Computed values

wurtzite AlP (space group P6<sub>3</sub>mc, no. 186)
functional: GFN1-xTB (tight binding)
compression modulus: 69 GPa
observed: AlP (F-43m): bulk modulus 95 GPa